Mo2PtSnS8 (space group P-6m2) by r2SCAN+D3(BJ) => enthalpy of formation -0.49 eV atom⁻¹
NiSbTe (space group Pmn21) by N12 => density of states within about 0.2 eV of the Fermi energy 0.542 states/eV per atom
AuTi4AsO2 (space group P-6m2) by DFT-r2SCAN => theoretical density 7.760 g/cm³, nearest-neighbor distance averaged over all atoms 2.259 Å, length of lattice vector a 3.185 Å, c-axis length 12.07 Å, average of the 6 shortest interatomic distances from the O site 2.124 Å
Co2Sc3Hf (space group Fmm2) by HSEsol => density of states within about 0.2 eV of the Fermi energy 0.666 states/eV per atom
Ca2Ga4Se5S3 (space group P1) by DFT-HSE06 (remark: doubtful: it includes the strain energy of another functional's geometry) => formation energy referenced to the Cccm phases of CaGa2S4 and CaGa2Se4 7.066 meV/atom
NbTi5C3 (space group P31m) by TPSS (remark: doubtful: it includes the strain energy of another functional's geometry) => enthalpy of formation -0.66 eV atom⁻¹
ordered Hf0.2Zr0.8 (space group Immm), (010) in-plane biaxial strain of +2%, no out-of-plane cell relaxation by r2SCAN+SOC => density of states within about 0.2 eV of the Fermi energy 0.840 states/eV per atom, strain-induced change in total energy 13.32 meV/atom, ⟨σ_∥⟩ (tension positive) 4.418 GPa
cubic tin monotelluride, (111) plane strained biaxially by +2% by DFT-PBEsol (remark: doubtful: the k-mesh, or the interpolation on it, may be too coarse; without LO-TO splitting) => highest Γ-point phonon frequency 39 cm⁻¹ [experiment: unstrained SnTe (rock salt, Fm-3m): zone-centre TO phonon 3.2 meV (4 K)]
Al2S3 (aluminium sulphide) (space group I41md) by DFT (LDA) => V/N 22.7 Å³/atom
Ag2CdSc (space group P4mm) by r2SCAN+SOC => enthalpy of formation -0.18 eV atom⁻¹
AlCd2AgTe4 (space group I-42m), (001) plane strained biaxially by +3% by DFT-PBEsol => min. optical phonon freq. at Γ (imag. as negative) 33.36 cm⁻¹
Zr2MgAl (space group Cmmm), on the lattice of Zr2ZnAl by DFT-PBEsol => bulk resistivity at room temperature 28.9 uOhm cm
Sr2SeH2 (space group I4/mmm) by DFT (LDA) => enthalpy of formation -1.23 eV atom⁻¹
RhKSe2 (space group R-3m) by DFT (LDA) => min. optical phonon freq. at Γ (imag. as negative) 114.6 cm⁻¹
ordered W2Si0.25Ge0.75 (space group P422) by TM => V/N 15.0 Å³/atom
Ag3Cs3Sb2 (space group R-3m) by DFT-r2SCAN => theoretical density 5.310 g/cm³, nearest-neighbor distance averaged over all atoms 3.190 Å, length of lattice vector a 6.712 Å, c-axis length 23.23 Å, average of the 3 shortest interatomic distances from the Sb site 2.706 Å
Zn2MgS3 (space group P63mc) by DFT-r2SCAN => theoretical density 3.376 g/cm³, nearest-neighbor distance averaged over all atoms 2.352 Å, length of lattice vector a 3.871 Å, c-axis length 19.04 Å, average of the 4 shortest interatomic distances from the Mg site 2.415 Å
RuSi (ruthenium monosilicide) (space group Pnma) by DFT-PBEsol => density of states within about 0.4 eV of the Fermi energy 0.635 states/eV per atom
ordered In0.2Al0.8P0.6As0.4 (space group R3m), at 4.5 GPa by DD-r2SCANH => calculated direct gap E_g,dir 3.064 eV
B5N3PAs (space group Imm2) by DFT-PBEsol (remark: without LO-TO splitting) => highest Γ-point phonon frequency 1021 cm⁻¹
ordered TaVSi2Sb1.5P0.5 (space group I4mm) by BEEF-vdW => density of states within about 0.4 eV of the Fermi energy 0.327 states/eV per atom, formation energy referenced to the P4mm phases of TaVSi2Sb2 and TaVSi2P2 67.28 meV/atom
Sn2NbBa3O9 (space group P-3m1) by DFT-HSE06 => density of states within about 0.4 eV of the Fermi energy 0.125 states/eV per atom
Cs4H3F (space group I4/mmm) by DFT-PBEsol => V/N 29.2 Å³/atom
Ba2SeTe (space group R-3m) by DFT-r2SCAN => min. optical phonon freq. at Γ (imag. as negative) 70.39 cm⁻¹, relative permittivity ε_r (electronic contribution, averaged over directions) 5.079, κ_l,avg (300 K) 4.813 W/m-K, κ_ph(300 K) perpendicular to the c axis 4.613 W/m-K, c-axis phonon thermal conductivity κ_ph at T = 300 K 5.215 W/m-K, orientation-averaged phonon thermal conductivity at 300 K for isotopically pure material 4.912 W/m-K